First-principles data

A nanosheet of HfSn2SSe5 (uniaxial strain of +1% parallel to the shortest primitive vector) was studied in HSE06@PBE (remark: doubtful), where its ionization potential equals 6.52 eV. GePS3 (Pc) was studied in rVV10, where its calculated band gap equals 2.13 eV. TaWSe2Te2 (P-6m2) (-3% uniaxial strain along [1-100], other dimensions held) was studied in optB88-vdW, where its density of states within about 0.2 eV of the Fermi level equals 0.537 states/eV per atom, its energy relative to the unstrained cell equals 10.26 meV/atom and its uniaxial stress, positive in tension equals -4.520 GPa. TiSn3Se8 (P-3m1) (ε_[1-100] = +2%, uniaxial) was studied in PBE+D3(BJ), where its mean transverse strain equals -0.642 %. InGa3B2N6 (P3m1) was studied in PBEsol, where its hole mass (harmonic mean over directions) equals 0.717 m_e. Sc3YN (Pm-3m) was studied in r2SCAN, where its volume equals 20.1 Å³/atom. ZnSiO3 (R32) (+1.2% uniaxial strain along [0001]) was studied in LDA, where its electron effective mass equals 0.34 m_e. CuAg2TeS3I (Cm) was studied in PBEsol, where its calculated smallest direct gap equals 0.716 eV.